Relaxed structures from a DFT study of these cases:
- an N vacancy with added 2 H near the interface of Al2O3 on GaN(0001)
- an N vacancy near the interface of Al2O3 on GaN(0001)

They can include metastable forms and reference structures, such as a clean host or a free molecule. Learned potentials proposed many of the starting structures, and made any amorphous part.

A periodic cell (Al52Ga75H6N74O79, charge +1), relaxed in HSE06:
286
Lattice="11.4785 0 0 -0.4415 11.47 0 -0.3313 -0.3754 23.6772" pbc="T T T"
N 7.857 5.497 0.043
N 0.794 10.086 0.045
N 8.736 2.454 0.118
N 2.525 4.004 0.075
N 10.952 4.783 0.125
N 6.536 0.169 0.24
N 0.334 1.684 0.192
N 4.747 6.267 0.171
N 6.96 8.555 0.157
N 3.903 9.363 0.19
N 1.681 7.061 0.26
N 10.043 7.833 0.297
N 9.154 10.889 0.286
Ga 5.159 1.482 0.671
Ga 2.156 2.192 0.692
Ga 7.353 3.738 0.673
Ga 4.311 4.468 0.743
Ga 2.545 10.626 0.742
Ga 10.473 3.004 0.764
Ga 1.223 5.24 0.796
Ga 9.572 6.003 0.796
Ga 6.554 6.751 0.771
Ga 3.479 7.572 0.818
Ga 0.34 8.355 0.835
Ga 5.666 9.826 0.83
Ga 10.964 11.335 0.799
Ga 8.297 0.728 0.853
Ga 8.681 9.085 0.884
N 5.182 1.439 2.666
N 2.109 2.191 2.665
N 10.495 2.962 2.716
N 7.392 3.727 2.677
N 4.308 4.487 2.707
N 1.222 5.255 2.744
N 9.602 6.013 2.748
N 6.526 6.785 2.735
N 2.539 10.616 2.71
N 10.949 11.367 2.743
N 8.283 0.685 2.781
N 3.433 7.558 2.76
N 0.349 8.326 2.774
N 8.717 9.088 2.81
N 5.644 9.849 2.769
Ga 3.43 0.93 3.335
Ga 0.349 1.691 3.348
Ga 5.637 3.212 3.327
Ga 2.551 3.963 3.336
Ga 6.503 0.18 3.366
Ga 8.719 2.478 3.363
Ga 10.925 4.741 3.362
Ga 7.833 5.496 3.358
Ga 4.76 6.268 3.35
Ga 1.668 7.038 3.383
Ga 10.05 7.798 3.38
Ga 6.953 8.564 3.408
Ga 3.866 9.353 3.369
Ga 0.793 10.109 3.395
Ga 9.174 10.878 3.398
N 6.51 0.172 5.32
N 3.422 0.921 5.3
N 0.341 1.68 5.31
N 8.725 2.458 5.323
N 5.637 3.218 5.294
N 2.548 3.957 5.293
N 10.911 4.731 5.316
N 7.837 5.513 5.318
N 4.754 6.283 5.312
N 1.655 7.024 5.346
N 10.052 7.799 5.337
N 3.862 9.345 5.329
N 0.781 10.098 5.346
N 6.962 8.578 5.359
N 9.179 10.869 5.351
Ga 5.182 1.442 5.942
Ga 7.399 3.732 5.947
Ga 4.311 4.493 5.915
Ga 1.206 5.208 5.902
Ga 3.432 7.557 5.93
Ga 11.384 -0.094 5.986
Ga 8.28 0.67 5.956
Ga 2.1 2.182 5.955
Ga 10.494 2.943 5.957
Ga 9.599 6.019 5.957
Ga 6.521 6.788 5.958
Ga 0.329 8.317 5.955
Ga 8.741 9.081 5.98
Ga 5.632 9.862 5.959
Ga 2.542 10.62 5.969
N -0.076 -0.115 7.948
N 8.285 0.654 7.914
N 5.17 1.451 7.895
N 2.09 2.177 7.922
N 10.499 2.922 7.921
N 7.407 3.741 7.902
N 4.304 4.518 7.87
N 1.182 5.168 7.855
N 9.598 6.025 7.919
N 6.518 6.811 7.914
N 3.398 7.56 7.914
N 0.345 8.296 7.936
N 8.77 9.073 7.943
N 5.626 9.87 7.913
N 2.532 10.618 7.925
Ga 1.634 6.955 8.342
Ga 8.72 2.44 8.528
Ga 5.627 3.238 8.498
Ga 2.567 3.953 8.499
Ga 10.869 4.715 8.53
Ga 4.747 6.301 8.51
Ga 6.976 8.612 8.524
Ga 3.858 9.36 8.54
Ga 6.504 0.2 8.55
Ga 3.422 0.926 8.573
Ga 0.341 1.657 8.61
Ga 7.831 5.529 8.559
Ga 10.076 7.78 8.608
Ga 0.794 10.072 8.604
Ga 9.19 10.871 8.576
H 1.418 6.509 10.025
N 5.617 3.292 10.425
N 4.713 6.375 10.45
N 6.488 0.28 10.501
N 3.401 0.952 10.532
N 8.719 2.458 10.465
N 2.595 3.982 10.471
N 10.814 4.714 10.513
N 7.805 5.557 10.528
N 7.002 8.674 10.462
N 3.885 9.44 10.482
N 9.221 10.889 10.529
N 0.339 1.65 10.617
N 10.152 7.758 10.584
N 0.817 10.058 10.573
Ga 1.142 5.096 10.927
Ga 7.384 3.733 11.047
Ga 10.442 2.91 11.14
Ga 4.359 4.581 11.084
Ga 6.509 6.886 11.1
Ga 8.783 9.118 11.115
Ga 5.672 9.965 11.077
Ga 8.278 0.685 11.17
Ga 5.146 1.554 11.164
Ga 2.12 2.22 11.192
Ga 3.597 7.736 11.232
Ga 2.554 10.656 11.216
Ga -0.075 -0.163 11.295
Ga 9.535 6.026 11.293
H 1.933 7.71 11.457
Ga 0.287 8.429 11.452
H 8.337 0.638 12.708
O 1.07 5.125 12.76
O 4.776 1.976 12.931
O 7.317 3.376 12.866
O 4.791 4.8 12.917
O 6.638 7.4 12.86
O 9.103 8.978 12.939
O 5.372 10.015 12.891
O 1.847 2.535 13.015
O 4.005 7.552 12.981
O 10.394 3.031 13.066
O -0.211 10.68 13.076
O 2.581 10.834 13.102
O 9.072 6.142 13.151
O 0.202 7.887 13.265
Al 5.611 3.319 13.749
Al 8.191 7.68 13.697
Al 0.507 3.641 13.777
Al 8.721 2.92 13.889
Al 5.381 8.416 13.865
Al 4.102 6.081 13.956
Al 0.862 6.401 13.965
Al 4.191 10.895 13.952
Al 10.57 9.231 14.144
Al 1.149 11.151 14.331
Al 2.853 2.427 14.504
O 8.655 1.343 14.745
O 2.472 6.195 14.73
O -0.253 5.22 14.81
Al 9.361 5.742 14.944
O 7.001 8.632 14.879
O 5.528 0.51 15.004
O 4.135 3.613 14.998
O 4.316 9.447 15.005
O 5.127 6.855 15.126
O 9.64 7.644 15.121
O 0.417 0.807 15.15
O 3.038 0.772 15.208
O 6.669 2.995 15.219
O 8.981 4.031 15.18
O 9.453 10.28 15.24
O 1.369 3.164 15.329
O 0.709 9.65 15.261
Al 10.151 0.54 15.373
Al 7.027 1.188 15.591
O 7.562 5.961 15.693
Al 7.982 9.657 15.97
Al 6.536 7.335 16.174
Al 7.469 4.235 16.296
Al 4.501 0.864 16.502
Al 2.474 6.521 16.481
Al 0.649 2.008 16.628
Al -0.1 5.099 16.626
O 7.253 11.108 16.554
Al 4.351 3.973 16.733
Al 4.104 9.185 16.69
O 10.344 1.507 16.821
O 0.774 6.581 16.784
O 2.628 8.238 16.831
O 9.78 5.826 16.946
Al 0.984 9.055 16.896
Al 9.623 7.606 17.054
O 7.983 8.291 17.108
O 6.157 1.455 17.201
O 3.819 2.381 17.288
O 5.929 4.526 17.377
O 3.225 5.226 17.406
O 5.355 8.083 17.382
O 10.767 8.901 17.447
O 0.075 3.603 17.507
O 3.986 10.782 17.471
O 8.52 3.836 17.77
Al 9.546 2.46 18.032
Al 7.14 0.373 18.077
O 1.514 1.399 18.108
O 1.547 9.843 18.474
O 8.502 1.18 18.747
Al 9.074 5.356 18.706
Al 3.314 2.332 18.983
O 9.693 7.195 18.992
Al 5.071 7.692 19.09
Al 10.289 9.34 19.12
Al 1.542 -0.017 19.195
Al 5.894 4.646 19.208
O 5.912 10.802 19.257
O -0.625 11.046 19.305
Al 0.323 3.478 19.379
O 2.149 3.683 19.367
Al 2.926 5.333 19.377
O 4.645 6.02 19.417
O 1.657 6.651 19.434
O 3.74 8.824 19.43
O 8.693 10.129 19.378
Al 4.094 10.663 19.373
O 10.563 2.215 19.486
O 10.715 4.961 19.456
O 3.39 0.609 19.602
Al 9.866 0.517 19.689
O 4.816 3.277 19.676
O 7.541 5.203 19.71
Al 1.934 8.453 19.658
Al -0.207 6.67 19.829
Al 7.119 9.698 19.879
O 6.498 8.109 19.956
O 0.101 8.504 20.086
O 1.582 -0.286 21.135
O 6.733 2.099 21.349
O 0.537 3.627 21.309
O 3.041 5.151 21.303
O 3.972 10.625 21.327
O 9.323 0.64 21.417
O 5.803 4.78 21.531
O 2.032 8.647 21.474
O 3.407 2.288 21.551
Al 5.241 2.946 21.561
O 8.961 3.859 21.59
O 10.774 6.32 21.563
O 7.244 9.765 21.647
Al 3.159 0.459 21.679
Al 7.602 5.133 21.654
O 8.018 6.923 21.734
O 4.826 7.647 21.745
O 10.03 9.268 21.754
Al 0.475 9.596 21.775
Al 8.342 2.139 21.91
Al 2.237 3.649 21.857
Al 10.607 4.518 21.916
Al 6.631 8.074 21.896
Al 4.477 5.901 21.987
Al 3.658 9.006 22.011
Al 9.624 7.531 22.15
Al 8.767 10.483 22.144
H 6.243 -0.24 22.898
H -0.022 1.285 22.851
H 1.347 6.715 22.919
N 3.091 0.51 23.653
N 5.259 2.864 23.654

A periodic cell (Al52Ga75H6N74O79, net moment 1 μB), relaxed in HSE06:
286
Lattice="11.4785 0 0 -0.4415 11.47 0 -0.3313 -0.3754 23.6772" pbc="T T T"
N 7.861 5.497 0.037
N 0.793 10.088 0.037
N 8.74 2.456 0.113
N 2.527 4.004 0.073
N 10.954 4.784 0.118
N 6.964 8.556 0.15
N 6.54 0.174 0.234
N 0.336 1.685 0.188
N 4.75 6.267 0.164
N 3.906 9.367 0.185
N 1.684 7.063 0.251
N 10.045 7.834 0.29
N 9.155 10.89 0.281
Ga 5.16 1.484 0.672
Ga 2.158 2.193 0.694
Ga 7.355 3.738 0.671
Ga 4.313 4.469 0.74
Ga 2.545 10.628 0.737
Ga 10.476 3.006 0.763
Ga 1.224 5.242 0.792
Ga 9.576 6.004 0.793
Ga 6.557 6.752 0.765
Ga 3.482 7.575 0.811
Ga 0.342 8.357 0.829
Ga 5.67 9.83 0.823
Ga 10.965 11.337 0.796
Ga 8.3 0.73 0.851
Ga 8.685 9.085 0.882
N 5.185 1.443 2.662
N 2.111 2.196 2.663
N 10.5 2.965 2.712
N 7.394 3.729 2.672
N 4.31 4.489 2.699
N 1.226 5.259 2.734
N 9.608 6.016 2.741
N 6.533 6.789 2.724
N 3.44 7.564 2.748
N 2.539 10.624 2.7
N 10.953 11.372 2.737
N 8.289 0.69 2.777
N 0.353 8.33 2.763
N 8.723 9.091 2.804
N 5.652 9.856 2.758
Ga 3.431 0.935 3.339
Ga 5.639 3.216 3.33
Ga 2.554 3.969 3.338
Ga 4.767 6.269 3.342
Ga 6.508 0.186 3.365
Ga 0.354 1.694 3.354
Ga 8.724 2.483 3.365
Ga 10.933 4.745 3.364
Ga 7.839 5.499 3.356
Ga 1.674 7.043 3.377
Ga 10.056 7.801 3.381
Ga 6.957 8.568 3.402
Ga 3.871 9.363 3.358
Ga 0.797 10.112 3.395
Ga 9.18 10.882 3.398
N 6.517 0.183 5.314
N 3.422 0.931 5.3
N 0.347 1.685 5.312
N 8.732 2.465 5.321
N 5.638 3.224 5.292
N 2.549 3.967 5.29
N 10.922 4.736 5.31
N 7.844 5.514 5.309
N 4.767 6.282 5.292
N 1.668 7.034 5.326
N 10.061 7.802 5.331
N 6.968 8.584 5.346
N 3.871 9.366 5.306
N 0.786 10.1 5.34
N 9.186 10.876 5.347
Ga 5.183 1.448 5.947
Ga 7.401 3.736 5.949
Ga 4.309 4.501 5.922
Ga 1.214 5.227 5.917
Ga 3.452 7.571 5.903
Ga 11.393 -0.092 5.994
Ga 8.288 0.676 5.959
Ga 2.103 2.196 5.97
Ga 10.502 2.951 5.965
Ga 9.607 6.019 5.957
Ga 6.529 6.793 5.951
Ga 0.342 8.315 5.964
Ga 8.748 9.085 5.976
Ga 5.639 9.871 5.953
Ga 2.544 10.626 5.972
N 3.459 7.59 7.843
N 8.293 0.662 7.911
N 5.168 1.457 7.895
N 2.092 2.199 7.933
N 10.506 2.929 7.923
N 7.402 3.741 7.9
N 4.296 4.527 7.872
N 1.188 5.202 7.854
N 9.601 6.019 7.909
N 6.536 6.816 7.899
N 0.358 8.288 7.927
N 8.776 9.08 7.929
N 5.642 9.887 7.899
N 2.53 10.626 7.924
N -0.066 -0.116 7.953
Ga 1.708 6.99 8.384
Ga 8.725 2.449 8.533
Ga 5.617 3.246 8.503
Ga 2.547 3.987 8.536
Ga 10.889 4.727 8.542
Ga 4.76 6.316 8.498
Ga 6.984 8.618 8.517
Ga 3.873 9.373 8.527
Ga 6.509 0.211 8.551
Ga 3.414 0.933 8.583
Ga 0.345 1.658 8.621
Ga 7.837 5.53 8.558
Ga 10.08 7.776 8.596
Ga 0.797 10.052 8.624
Ga 9.197 10.873 8.578
H 1.733 6.618 9.973
N 5.593 3.293 10.429
N 4.75 6.373 10.431
N 6.489 0.292 10.499
N 3.375 0.957 10.54
N 8.712 2.458 10.467
N 2.54 4.043 10.505
N 10.798 4.7 10.517
N 7.793 5.544 10.522
N 6.995 8.683 10.452
N 3.902 9.465 10.464
N 9.221 10.89 10.528
N 0.336 1.628 10.622
N 10.078 7.749 10.557
N 0.808 9.969 10.594
Ga 7.367 3.728 11.046
Ga 1.09 5.259 10.994
Ga 10.446 2.902 11.139
Ga 4.333 4.599 11.078
Ga 6.515 6.89 11.091
Ga 8.779 9.117 11.105
Ga 5.671 9.973 11.064
Ga 8.281 0.686 11.167
Ga 5.127 1.552 11.163
Ga 2.099 2.254 11.198
Ga 3.585 7.729 11.167
Ga 2.535 10.635 11.213
Ga 9.52 6.011 11.275
Ga -0.501 11.259 11.294
Ga 0.31 8.215 11.415
H 1.982 7.658 11.532
H 8.335 0.643 12.707
O 1.071 5.045 12.838
O 4.781 1.968 12.936
O 7.306 3.38 12.87
O 4.766 4.8 12.921
O 6.665 7.405 12.851
O 4.042 7.556 12.938
O 9.113 8.992 12.937
O 5.395 10.02 12.886
O 1.828 2.477 13.042
O 10.379 3.006 13.077
O 9.07 6.135 13.149
O -0.214 10.724 13.099
O 2.588 10.845 13.106
O 0.178 7.887 13.324
Al 5.596 3.323 13.745
Al 8.213 7.686 13.69
Al 0.493 3.596 13.792
Al 5.395 8.409 13.838
Al 8.709 2.911 13.886
Al 4.083 6.107 13.936
Al 4.202 10.879 13.934
Al 0.835 6.377 13.973
Al 10.59 9.255 14.113
Al 1.152 11.181 14.327
Al 2.838 2.429 14.523
O 2.461 6.223 14.735
O 8.642 1.338 14.753
O -0.291 5.221 14.842
Al 9.342 5.732 14.938
O 7.002 8.627 14.879
O 5.512 0.496 15.007
O 4.124 3.602 15.007
O 4.315 9.432 14.989
O 5.125 6.852 15.112
O 9.605 7.625 15.134
O 0.404 0.826 15.159
O 3.015 0.784 15.237
O 6.651 2.987 15.224
O 8.965 4.018 15.188
O 9.457 10.27 15.243
O 0.722 9.693 15.275
Al 10.141 0.533 15.372
O 1.356 3.17 15.358
Al 7.011 1.182 15.587
O 7.548 5.943 15.712
Al 7.982 9.649 15.966
Al 6.529 7.329 16.161
Al 7.459 4.22 16.304
Al 4.484 0.856 16.499
Al 2.453 6.51 16.488
Al 0.632 1.992 16.636
Al -0.131 5.075 16.638
O 7.247 11.099 16.552
Al 4.346 3.967 16.735
Al 4.093 9.171 16.671
O 10.33 1.469 16.841
O 0.772 6.52 16.848
O 2.606 8.234 16.837
Al 0.987 9.101 16.901
O 9.759 5.822 16.981
Al 9.616 7.603 17.042
O 7.977 8.293 17.119
O 6.144 1.442 17.202
O 3.814 2.378 17.3
O 5.921 4.512 17.387
O 3.232 5.227 17.414
O 5.342 8.073 17.374
O 10.776 8.887 17.448
O 0.018 3.572 17.521
O 3.973 10.767 17.463
O 8.509 3.822 17.782
Al 9.552 2.457 18.036
Al 7.138 0.367 18.071
O 1.498 1.399 18.125
O 1.554 9.855 18.486
Al 9.068 5.353 18.707
O 8.492 1.178 18.754
Al 3.31 2.331 18.99
O 9.697 7.214 19.015
Al 5.068 7.686 19.081
Al 10.276 9.311 19.123
Al 1.53 -0.016 19.208
Al 5.892 4.642 19.211
O 5.904 10.796 19.249
O -0.632 11.026 19.313
Al 0.313 3.466 19.387
O 2.14 3.683 19.363
Al 2.924 5.33 19.372
O 4.646 6.017 19.426
O 3.74 8.818 19.433
O 8.686 10.123 19.373
Al 4.085 10.658 19.36
O 10.555 2.201 19.505
O 10.708 4.957 19.471
O 1.664 6.649 19.454
O 3.389 0.608 19.603
Al 9.857 0.502 19.684
O 4.812 3.276 19.685
O 7.538 5.205 19.713
Al 1.936 8.451 19.659
Al -0.201 6.668 19.828
Al 7.111 9.693 19.871
O 6.494 8.103 19.951
O 0.109 8.505 20.091
O 1.578 -0.28 21.139
O 6.733 2.098 21.349
O 0.537 3.62 21.312
O 3.042 5.144 21.302
O 3.973 10.626 21.323
O 9.317 0.633 21.415
O 3.403 2.286 21.548
O 5.805 4.778 21.532
O 2.035 8.653 21.475
Al 5.241 2.946 21.563
O 8.961 3.858 21.587
O 10.781 6.321 21.566
O 7.238 9.763 21.64
Al 3.161 0.458 21.675
Al 7.602 5.131 21.655
O 8.019 6.922 21.731
O 4.826 7.646 21.744
O 10.025 9.265 21.746
Al 0.474 9.595 21.768
Al 8.344 2.137 21.905
Al 2.236 3.646 21.858
Al 10.607 4.519 21.909
Al 6.631 8.072 21.891
Al 4.477 5.9 21.979
Al 3.661 9.008 22.006
Al 9.625 7.529 22.143
Al 8.762 10.479 22.14
H -0.018 1.288 22.846
H 6.245 -0.232 22.892
H 1.348 6.716 22.91
N 3.093 0.513 23.649
N 5.26 2.865 23.649

A periodic cell (Al52Ga75H6N74O79, net moment 1 μB), relaxed in HSE06:
286
Lattice="11.4785 0 0 -0.4415 11.47 0 -0.3313 -0.3754 23.6772" pbc="T T T"
N 7.853 5.495 0.042
N 0.791 10.087 0.038
N 8.734 2.457 0.116
N 2.522 4.003 0.064
N 10.949 4.782 0.123
N 6.532 0.171 0.237
N 0.33 1.689 0.189
N 4.744 6.264 0.176
N 6.955 8.554 0.156
N 3.902 9.361 0.187
N 1.677 7.061 0.255
N 10.037 7.834 0.292
N 9.15 10.895 0.276
Ga 5.152 1.483 0.671
Ga 2.153 2.195 0.691
Ga 7.346 3.738 0.676
Ga 4.305 4.466 0.745
Ga 2.543 10.626 0.736
Ga 10.468 3.007 0.77
Ga 1.221 5.239 0.792
Ga 9.568 6.003 0.795
Ga 6.55 6.75 0.775
Ga 3.474 7.572 0.818
Ga 0.334 8.356 0.83
Ga 5.661 9.828 0.829
Ga 10.96 11.339 0.791
Ga 8.292 0.731 0.851
Ga 8.677 9.09 0.878
N 5.175 1.446 2.663
N 2.101 2.202 2.663
N 10.487 2.974 2.719
N 7.383 3.733 2.678
N 4.297 4.492 2.708
N 1.215 5.261 2.737
N 9.594 6.016 2.744
N 6.518 6.79 2.735
N 2.533 10.625 2.7
N 10.938 11.38 2.732
N 8.274 0.696 2.777
N 3.426 7.564 2.755
N 0.339 8.333 2.764
N 8.705 9.097 2.8
N 5.636 9.857 2.765
Ga 3.421 0.939 3.336
Ga 5.627 3.219 3.333
Ga 2.54 3.974 3.349
Ga 6.495 0.188 3.368
Ga 0.341 1.702 3.351
Ga 8.711 2.487 3.371
Ga 10.923 4.752 3.373
Ga 7.826 5.502 3.365
Ga 4.75 6.274 3.357
Ga 1.659 7.044 3.38
Ga 10.035 7.805 3.373
Ga 6.942 8.571 3.408
Ga 3.857 9.359 3.368
Ga 0.784 10.122 3.381
Ga 9.164 10.887 3.393
N 6.499 0.183 5.319
N 3.411 0.937 5.296
N 0.328 1.701 5.309
N 8.718 2.473 5.329
N 5.626 3.23 5.296
N 2.531 3.978 5.306
N 10.913 4.751 5.323
N 7.826 5.522 5.32
N 4.739 6.292 5.314
N 1.64 7.043 5.33
N 10.025 7.809 5.318
N 3.85 9.355 5.32
N 0.768 10.124 5.319
N 9.162 10.883 5.341
N 6.943 8.589 5.352
Ga 5.171 1.453 5.947
Ga 4.299 4.504 5.931
Ga 1.201 5.244 5.943
Ga 3.41 7.568 5.94
Ga 0.305 8.341 5.925
Ga 11.368 -0.077 5.975
Ga 8.268 0.684 5.964
Ga 2.088 2.198 5.963
Ga 10.487 2.969 5.973
Ga 7.387 3.743 5.959
Ga 9.591 6.029 5.966
Ga 6.506 6.799 5.964
Ga 8.721 9.095 5.974
Ga 5.614 9.873 5.965
Ga 2.529 10.629 5.96
N -0.106 -0.086 7.928
N 8.268 0.676 7.92
N 5.16 1.461 7.894
N 2.078 2.192 7.924
N 10.494 2.963 7.935
N 7.391 3.752 7.912
N 4.294 4.522 7.88
N 1.189 5.229 7.904
N 9.59 6.03 7.922
N 6.502 6.821 7.914
N 3.375 7.572 7.904
N 0.288 8.353 7.855
N 8.733 9.096 7.926
N 5.604 9.885 7.914
N 2.518 10.625 7.906
Ga 1.582 7.052 8.413
Ga 8.716 2.461 8.539
Ga 5.613 3.243 8.517
Ga 2.551 3.973 8.526
Ga 4.723 6.315 8.521
Ga 6.952 8.624 8.53
Ga 3.836 9.357 8.549
Ga 6.487 0.21 8.565
Ga 3.412 0.923 8.564
Ga 0.32 1.673 8.606
Ga 10.891 4.755 8.585
Ga 7.821 5.542 8.569
Ga 10.048 7.804 8.579
Ga 0.766 10.097 8.57
Ga 9.17 10.884 8.577
H 1.199 7.138 10.01
N 4.715 6.362 10.449
N 6.468 0.28 10.519
N 3.406 0.9 10.517
N 8.726 2.472 10.475
N 5.614 3.271 10.451
N 2.611 3.914 10.484
N 7.802 5.558 10.536
N 10.094 7.777 10.537
N 6.978 8.681 10.465
N 3.861 9.388 10.484
N 0.79 10.072 10.528
N 9.196 10.893 10.529
N 0.313 1.638 10.6
N 10.88 4.752 10.567
Ga 2.108 2.154 11.139
Ga 10.455 2.931 11.148
Ga 7.382 3.736 11.054
Ga 4.354 4.578 11.084
Ga 1.248 5.105 11.087
Ga 6.484 6.891 11.095
Ga 8.77 9.113 11.105
Ga 5.63 9.951 11.086
Ga 8.266 0.691 11.176
Ga 5.112 1.542 11.182
Ga 3.461 7.66 11.246
Ga 2.534 10.598 11.201
Ga 9.545 6.046 11.283
Ga 0.367 8.319 11.267
Ga -0.532 11.28 11.289
H 2.149 6.472 11.547
H 8.314 0.648 12.716
O 7.307 3.341 12.87
O 1.022 4.787 12.902
O 4.795 4.804 12.926
O 6.624 7.398 12.86
O 9.094 8.948 12.929
O 5.35 10.056 12.901
O 4.673 2.006 12.98
O 1.859 2.243 12.984
O 4.022 7.587 12.983
O 10.394 2.888 13.097
O 9.062 6.125 13.146
O 0.238 7.727 13.098
O -0.228 10.64 13.07
O 2.561 10.773 13.082
Al 8.177 7.657 13.689
Al 0.573 3.304 13.761
Al 5.624 3.331 13.765
Al 5.378 8.456 13.845
Al 8.715 2.888 13.91
Al 4.105 6.111 13.932
Al 0.86 6.247 13.883
Al 4.141 10.915 13.995
Al 10.574 9.165 14.094
Al 1.138 11.049 14.299
Al 3.027 2.283 14.36
O 2.465 6.163 14.699
O 8.687 1.319 14.776
O -0.271 5.324 14.92
Al 9.396 5.74 14.928
O 6.992 8.623 14.873
O 5.587 0.51 14.995
O 4.18 3.551 14.998
O 4.338 9.458 15.02
O 9.626 7.647 15.112
O 3.156 0.643 15.162
O 0.472 0.719 15.186
O 6.713 2.981 15.217
O 8.99 4.037 15.17
O 5.102 6.835 15.154
O 0.692 9.511 15.208
O 9.461 10.261 15.223
O 1.486 3.027 15.279
Al 10.195 0.512 15.382
Al 7.067 1.177 15.602
O 7.572 5.964 15.702
Al 7.989 9.649 15.945
Al 6.524 7.329 16.165
Al 7.485 4.238 16.288
Al 2.514 6.52 16.437
Al 4.555 0.843 16.506
Al 0.722 2.015 16.616
O 7.271 11.088 16.567
Al 4.34 3.945 16.719
Al -0.082 5.208 16.684
Al 4.132 9.188 16.698
O 10.4 1.564 16.785
O 0.807 6.717 16.849
O 2.69 8.22 16.809
Al 0.96 8.859 16.855
O 9.773 5.858 17.007
Al 9.586 7.625 17.047
O 7.963 8.302 17.109
O 6.193 1.45 17.211
O 3.839 2.346 17.288
O 5.924 4.504 17.364
O 3.206 5.204 17.386
O 5.373 8.083 17.395
O 10.735 8.9 17.441
O 0.193 3.67 17.478
O 4.03 10.776 17.494
O 8.534 3.837 17.768
Al 9.548 2.453 18.007
Al 7.161 0.351 18.081
O 1.55 1.393 18.119
O 1.54 9.779 18.437
O 8.533 1.166 18.726
Al 9.072 5.367 18.717
Al 3.304 2.3 18.971
O 9.683 7.223 19.045
Al 5.077 7.68 19.09
Al 10.291 9.322 19.119
Al 1.562 -0.066 19.157
Al 5.893 4.627 19.187
O 5.936 10.799 19.277
O -0.612 11.038 19.286
O 10.585 2.226 19.447
Al 0.341 3.494 19.352
O 2.169 3.67 19.386
O 10.723 4.971 19.445
Al 2.93 5.324 19.371
O 4.648 6.006 19.399
O 3.753 8.817 19.446
O 8.707 10.13 19.397
Al 4.121 10.652 19.386
O 1.66 6.638 19.456
O 3.402 0.579 19.604
Al 9.894 0.52 19.681
O 4.822 3.26 19.674
O 7.534 5.195 19.707
Al 1.943 8.443 19.654
Al -0.207 6.676 19.846
Al 7.135 9.68 19.881
O 6.502 8.097 19.963
O 0.11 8.505 20.099
O 1.591 -0.309 21.12
O 6.737 2.093 21.349
O 0.535 3.628 21.3
O 3.05 5.144 21.302
O 3.987 10.618 21.338
O 9.338 0.648 21.408
O 3.408 2.275 21.546
O 5.801 4.772 21.537
O 2.04 8.633 21.476
Al 5.24 2.94 21.552
O 8.963 3.857 21.584
O 10.775 6.313 21.572
O 7.249 9.756 21.649
Al 3.159 0.446 21.669
Al 7.596 5.127 21.654
O 8.015 6.914 21.737
O 4.829 7.634 21.746
Al 2.239 3.641 21.841
O 10.031 9.264 21.756
Al 0.481 9.583 21.767
Al 8.345 2.139 21.911
Al 10.609 4.513 21.918
Al 6.63 8.068 21.899
Al 4.478 5.891 21.995
Al 3.663 8.996 22.008
Al 9.62 7.528 22.144
Al 8.772 10.485 22.133
H -0.028 1.297 22.847
H 6.235 -0.238 22.895
H 1.346 6.715 22.914
N 3.086 0.51 23.647
N 5.255 2.863 23.652
